First-principles data

1. rhombohedral YScGeSe (space group R3m, No. 160): r²SCAN enthalpy of formation -1.51 eV atom⁻¹
2. tetragonal GaPaMoO6 (space group P4_2nm, No. 102): r²SCAN enthalpy of formation -2.62 eV atom⁻¹
3. orthorhombic CaGe3S4 (space group Cmcm, No. 63): r²SCAN enthalpy of formation -0.73 eV atom⁻¹
4. C7H6S4 (space group P21/c): r²SCAN+rVV10 enthalpy of formation 0.04 eV atom⁻¹
5. tetragonal ScNiRh2 (space group P4/mmm, No. 123): r²SCAN enthalpy of formation -0.55 eV atom⁻¹
6. CePtBi (space group F-43m): r²SCAN+rVV10 enthalpy of formation -1.08 eV atom⁻¹
7. orthorhombic Sr2Au2Sn3 (space group Cmcm, No. 63): r²SCAN enthalpy of formation -0.62 eV atom⁻¹
8. Ce2Ni7-type La2Ni7: r²SCAN enthalpy of formation -0.26 eV atom⁻¹ [observed: formation enthalpy = -216 kJ/mol]
9. Sc3MgC (space group Pm-3m): r²SCAN enthalpy of formation -0.40 eV atom⁻¹
10. monoclinic Sr2RuSbO6 (space group P2_1/c, No. 14): r²SCAN enthalpy of formation -2.14 eV atom⁻¹
11. triclinic C14H28N2O12Zn (space group P-1, No. 2): r²SCAN+rVV10 enthalpy of formation -0.63 eV atom⁻¹
12. SrCoNi (space group Imma): r²SCAN enthalpy of formation 0.27 eV atom⁻¹
13. CaPd3Te (space group P21/m): r²SCAN enthalpy of formation -0.61 eV atom⁻¹
14. monoclinic Au3In2Sn2 (space group C2/m, No. 12): r²SCAN enthalpy of formation -0.13 eV atom⁻¹
15. Cu2CoO4 (space group Fd-3m): r²SCAN+U enthalpy of formation -0.82 eV atom⁻¹
16. tetragonal VPd5Cu2 (space group I4/mmm, No. 139): r²SCAN enthalpy of formation -0.20 eV atom⁻¹
17. tetragonal ScHfRuZn (space group P4mm, No. 99): r²SCAN enthalpy of formation -0.56 eV atom⁻¹
18. orthorhombic KBeScSe3 (space group Cmcm, No. 63): r²SCAN enthalpy of formation -1.56 eV atom⁻¹
19. Ni5SiAs (space group P4/mmm): r²SCAN enthalpy of formation -0.34 eV atom⁻¹
20. monoclinic Pb2MnReO6 (space group C2/m, No. 12): r²SCAN+U enthalpy of formation -1.69 eV atom⁻¹
21. triclinic C8H21NO4S (space group P-1, No. 2): r²SCAN+rVV10 enthalpy of formation -0.43 eV atom⁻¹
22. C12H14N8S2 (space group C2/c): r²SCAN+rVV10 enthalpy of formation 0.06 eV atom⁻¹
23. tetragonal CeAuO (space group P4/nmm, No. 129): r²SCAN enthalpy of formation -2.37 eV atom⁻¹
24. tetragonal ZnGaSn (space group I4mm, No. 107): r²SCAN enthalpy of formation 0.22 eV atom⁻¹
25. tetragonal CaMg2Au2 (space group I4/mmm, No. 139): r²SCAN enthalpy of formation -0.65 eV atom⁻¹
26. orthorhombic Zr2FeSi2 (space group Immm, No. 71): r²SCAN enthalpy of formation -0.79 eV atom⁻¹
27. orthorhombic YCr6Ge6 (space group Amm2, No. 38): r²SCAN enthalpy of formation -0.19 eV atom⁻¹
28. tetragonal MnPd7Sb2As2 (space group I4/mmm, No. 139): r²SCAN enthalpy of formation -0.36 eV atom⁻¹
29. monoclinic IrHCl4 (space group C2/c, No. 15): r²SCAN+rVV10 enthalpy of formation -0.67 eV atom⁻¹
30. CaYAl6 (space group Pmm2): r²SCAN enthalpy of formation -0.31 eV atom⁻¹
31. MnRu5Ga6 (space group Immm): r²SCAN enthalpy of formation -0.38 eV atom⁻¹
32. Ga2VI8 (space group C2/m): r²SCAN+U+rVV10 enthalpy of formation -0.60 eV atom⁻¹